Simulation summary

* gaseous Co(CO)2(NO)(NCMe), name: (acetonitrile)dicarbonyl(nitrosyl)cobalt: r2SCAN-D4//ωB97X-D3(BJ) (remark: not checked against measurements; an electronic state is unsure) vertical detachment energy of the anion (weakly bound fragments) 2.69 eV
* gaseous Cr(C6H6)(CO)2, name: (benzene)dicarbonylchromium: PBE0-D3(BJ)//ωB97X-D3(BJ) (remark: not checked against measurements) anion vertical electron detachment energy (VEDE) 1.26 eV
* gaseous MoCl3(NCMe)2, name: bis(acetonitrile)trichloromolybdenum: PBE0-D3(BJ)//ωB97X-D3(BJ) (remark: not checked against measurements; a ground state's spin is unsure) vertical detachment energy of the anion (weakly bound fragments) 3.03 eV
* gaseous Mo(PMe3), name: (trimethylphosphine)molybdenum: B2GP-PLYP-D3(BJ)//ωB97X-D3(BJ) (remark: not checked against measurements) vertical detachment energy of the anion (weakly bound fragments) 0.68 eV
* gaseous ZnEt2(NH3), name: amminediethylzinc: CCSD(T)//ωB97X-D3(BJ) (remark: not checked against measurements; more diffuse functions might bind the anion more; the ion is at best metastable) vertical detachment energy of the anion (weakly bound fragments) 0.28 eV
* gaseous CoCp(C2Me2), name: (2-butyne)(cyclopentadienyl)cobalt: PBE0-D3(BJ)//ωB97X-D3(BJ) (remark: not checked against measurements) anion vertical electron detachment energy (VEDE) 0.69 eV
* gaseous GaMe3(thf), name: trimethyl(tetrahydrofuran)gallium: B2GP-PLYP-D3(BJ)//ωB97X-D3(BJ) (remark: not checked against measurements; the ion is at best metastable) vertical detachment energy of the anion (weakly bound fragments) 0.81 eV
* gaseous Mo(PH3), name: (phosphine)molybdenum: ωB97M-V//ωB97X-D3(BJ) (remark: not checked against measurements) vertical detachment energy of the anion (weakly bound fragments) 0.74 eV